Simulation summary

borophosphosilicate glass with three B and two P to 14 Si (modelled as Si28B6P4O75), reaction B-O + CH3OH → B-OCH3 + H-O of one molecule with one B-O bond, at one 1.35 Å bond picked for a low product, with the attacked B bonded to 3 O, and the leaving O to 1 B and 1 Si at an angle of 155° to the bond, before the molecule comes
functional: r²SCAN+rVV10
remark: the glass is a bond-switching model
atoms-in-molecules (AIM) charge on the B undergoing attack: 2.43 e
q_Bader(leaving O): -1.63 e

a-SiBCN (8 at.% H, Si28B24N54C8H10 supercell), reaction B-C + CH3OH → B-OCH3 + H-C of one molecule with one B-C bond, at one 1.64 Å bond picked for a low transition state, with the attacked B bonded to 1 N and 2 C, and the leaving C to 2 B and 2 Si at angles of 91°, 117° and 121° to the bond, in the product
functional: r²SCAN+rVV10
remark: the glass is a bond-switching model; the molecule splits at another bond first
atoms-in-molecules (AIM) charge on the B undergoing attack: 2.14 e
q_Bader(leaving C): -2.05 e
net Bader charge on the reacting molecule's O: -1.38 e
net Bader charge on the transferring H: 0.03 e